DFT results

compound & symmetry & system & functional & remark & result \\
\hline
Ba$_2$TlPCl$_2$ & P-6m2, hexagonal & biaxially strained by +3% in the (0001) plane & DFT-r2SCAN & - & total energy per atom referenced to zero strain 10.43 meV atom⁻¹; avg. in-plane stress (+ = tension) 1.657 GPa \\
CoGaGe & P4/nmm, tetragonal & biaxially strained by -2.4% in the (001) plane & DFT-PBEsol & doubtful & total energy per atom referenced to zero strain 13.46 meV atom⁻¹ \\
NbMoCr3C2 & Cm & +1% uniaxial strain along [001] & DFT-PBEsol & - & total energy per atom referenced to zero strain 0.591 meV atom⁻¹; longitudinal stress in uniaxial tension (+) or compression (−) 1.882 GPa \\
Cu$_2$HgPbSe$_2$Te$_2$ & C2, monoclinic & -3% strain along [001], no Poisson relaxation & PET-MAD-S 1.6 (machine-learned potential) & - & total energy per atom referenced to zero strain 4.815 meV atom⁻¹; longitudinal stress in uniaxial tension (+) or compression (−) -1.851 GPa \\
Cd5Hg2Te7 & R3m & +3% biaxial strain in the (0001) plane, other dimensions held & DFT-PBEsol & - & total energy per atom referenced to zero strain 16.40 meV atom⁻¹; avg. in-plane stress (+ = tension) 2.506 GPa \\
TaPt$_2$Pd & Pmmn, orthorhombic & biaxially strained by +1.6% in the (001) plane & SevenNet-l3i5 (machine-learned potential) & - & total energy per atom referenced to zero strain 7.144 meV atom⁻¹; avg. in-plane stress (+ = tension) 4.396 GPa \\
In$_3$PAsSb & Pm, monoclinic & under biaxial strain of +2% in the (001) plane, other dimensions fixed & DFT-r2SCAN & - & total energy per atom referenced to zero strain 9.248 meV atom⁻¹; avg. in-plane stress (+ = tension) 2.408 GPa \\
La$_2$LuNiAl$_3$Ge$_2$ & Amm2, orthorhombic & +3% strain along [010], no Poisson relaxation & MACE-MPA-0 (machine-learned potential) & - & total energy per atom referenced to zero strain 4.630 meV atom⁻¹; longitudinal stress in uniaxial tension (+) or compression (−) 2.313 GPa \\
inverse perovskite Ti$_3$AlN & - & under biaxial strain of +3% in the (111) plane, other dimensions fixed & SCAN+rVV10 & - & total energy per atom referenced to zero strain 32.50 meV atom⁻¹; avg. in-plane stress (+ = tension) 10.24 GPa \\
KLaSn$_2$O$_6$ & I-42m, tetragonal & biaxially strained by -1% in the (001) plane & DFT-r2SCAN & - & total energy per atom referenced to zero strain 2.717 meV atom⁻¹; avg. in-plane stress (+ = tension) -3.030 GPa \\
NbCr$_3$Al$_2$C$_2$ & P3m1, trigonal & biaxially strained by -2% in the (0001) plane & PET-MAD-S 1.6 (machine-learned potential) & - & total energy per atom referenced to zero strain 9.054 meV atom⁻¹; avg. in-plane stress (+ = tension) -6.516 GPa \\
CsRbV$_2$N$_4$ & F-43m, cubic & biaxially strained by -2.4% in the (001) plane & PET-OMat-S (machine-learned potential) & - & total energy per atom referenced to zero strain 7.029 meV atom⁻¹; avg. in-plane stress (+ = tension) -2.592 GPa \\